Calculated properties

Calculations on BaYLiTe$_3$ (P2$_1$/m) with HSE06 yield a mean distance from the Te site to its first shell of neighbours of 2.922 Å.
With PBEsol, we obtain for Pd$_8$Tl (I4/mmm) a volume of 15.2 Å³/atom.
Calculations on LuSe$_5$ (Cmcm) with optB88-vdW yield a density of states within about 0.4 eV of the Fermi level of 0.505 states/eV per atom.
With r2SCAN, we obtain for Pd$_2$Cu$_2$Ag$_3$ (Cm) ((010) biaxial strain, ε$_∥$ = +3%, ε$_⊥$ = 0) a density of states within about 0.2 eV of the Fermi level of 0.294 states/eV per atom, an energy relative to the unstrained cell of 20.49 meV/atom and a mean in-plane stress, positive in tension of 6.874 GPa.
With MACE-MPA-0+D3(BJ) (machine-learned potential), we obtain for Na$_2$H$_4$GaO$_4$Cl (P4/nmm) a shear modulus (Hill average) of 13.41 GPa, a Young's modulus (Hill average) of 34.97 GPa, an elastic constant C11 of 40.20 GPa, an elastic constant C12 of 20.11 GPa, an elastic constant C13 of 25.02 GPa and an elastic constant C33 of 49.56 GPa.
Calculations on PtNiAl$_2$ (Fm$\bar{3}$m) with r2SCAN yield a volume of 13.1 Å³/atom.
Calculations on ordered Zr$_{1.5}$Ti$_{1.5}$CN$_2$ (Pmm2) (-1.2% [010] uniaxial strain) with r2SCAN yield a lattice constant a of 3.160 Å, a lattice constant b of 4.424 Å, a lattice constant c of 9.500 Å, a density of 6.218 g/cm³, a mean distance to the nearest neighbour of 2.175 Å and a shortest distance from N to its first shell of neighbours of 2.145 Å.
With vdW-DF3-opt1, we obtain for hexagonal diamond silicon (strained +2.25% in shear between [11$\bar{2}$0] and [0001]) (remark: doubtful) a mean electron effective mass of 0.27 m_e. Experiment gives unstrained Si (phase not stated) an electron mass of 0.19 m_e (light electrons (smaller of two masses)).
Calculations on NbRh (P4/mmm) with WC (remark: doubtful: it includes the strain energy of another functional's geometry) yield a formation energy of -0.43 eV/atom.
Calculations on NbVIr10 (C2/m) (on the lattice of ZrNbIr10) with PET-MAD-S 1.6 (machine-learned potential) yield a bulk modulus of 247 GPa.
Calculations on Si$_2$Se$_3$ (P$\bar{3}$1m) with rev-vdW-DF2 yield a density of states within about 0.2 eV of the Fermi level of 0.379 states/eV per atom, a shear modulus (Hill average) of 16.97 GPa, a Young's modulus (Hill average) of 44.12 GPa, an elastic constant C11 of 102.4 GPa, an elastic constant C12 of 34.42 GPa and an elastic constant C13 of 14.57 GPa.
Calculations on Zr$_4$NiGaN$_2$ (P$\bar{6}$m2) (keeping the Ti$_4$NiGaN$_2$ lattice) with r2SCAN yield a density of states within about 0.2 eV of the Fermi level of 0.554 states/eV per atom.